Calculated properties

Mg-Ti co-doped wurtzite GaN with 8.33% Mg and 8.33% Ti on the cation sites (unstressed, disorder represented by a single Ga40Mg4Ti4N48 quasirandom cell) was studied in r2SCAN meta-GGA (remark: not checked against measurements), where its open-circuit longitudinal sound velocity along the c axis equals 7.86 km s⁻¹.
wurtzite Al0.75Sc0.25N co-doped with Ca on 2.08% of cation sites and O on 2.08% of anion sites (unstressed, disorder represented by a single Al35Sc12CaN47O quasirandom cell) was studied in DFT-LDA, where its open-circuit longitudinal sound velocity along the c axis equals 9.02 km s⁻¹.
Within DFT (PBEsol), AlN (wurtzite), Sc content 25% of cation sites ((0001) layer biaxially strained by -3%, one Al36Sc12N48 quasirandom cell, no configurational averaging) (remark: not checked against measurements) is found to have an open-circuit longitudinal sound velocity along the c axis of 9.71 km s⁻¹.
wurtzite Al0.83Sc0.17N with charge-compensating vacancies on 2.08% of cation sites and 2.08% of N sites (unstressed, disorder represented by a single Al39Sc8N47 quasirandom cell) was studied in HSE06 hybrid DFT, where its open-circuit longitudinal sound velocity along the c axis equals 9.42 km s⁻¹.